According to r2SCAN+rVV10, Br6 K1 Sr1 Tb1 (No. 163) has an electron effective mass of 3.50 electron masses.
According to r2SCAN meta-GGA, Eu2GdSbO6 (I4/m) has an electron effective mass of 0.43 electron masses.
At the r2SCAN+rVV10 level, SnGeS2 (Pmn21) shows an electron effective mass of 0.40 electron masses.
At the r2SCAN+U+rVV10 level, NaScCrCl6 (C2/c) shows an electron effective mass of 40.00 electron masses.